First-principles data

SrAuBiSe3 (space group P21/m, #11); r²SCAN; mean atomic volume 26.6 A^3/atom
Nb2ZnAl3 (space group P63/mmc, #194); HSE06; electronic density of states near the Fermi level (within about 0.4 eV) 0.307 states/eV per atom